Simulation summary

r²SCAN gives rock-salt GaN in Fm-3m (-3% biaxial strain in the (111) plane, other dimensions held) a lowest q = 0 optical phonon frequency ν_opt (minus sign if imaginary) of 331.2 1/cm.
PET-MAD-S 1.6 (machine-learned potential) predicts that VRuP in F-43m has a lowest q = 0 optical phonon frequency ν_opt (minus sign if imaginary) of 275.1 1/cm, a Tr(κ_L)/3 at 300 K of 48.51 W/(m K) and an average κ_L at 300 K (isotopically pure) of 52.98 W/(m K).
PET-OMat-S (machine-learned potential) gives Cu4 Hg1 in I4/m (+2% uniaxial strain parallel to [110]) a lowest q = 0 optical phonon frequency ν_opt (minus sign if imaginary) of 94.29 1/cm.
MACE-MPA-0 (machine-learned potential) gives Al2 Hf1 Mn3 in P4/mmm ([100]–[001] shear strain: +3.6%) a lowest q = 0 optical phonon frequency ν_opt (minus sign if imaginary) of 106.6 1/cm.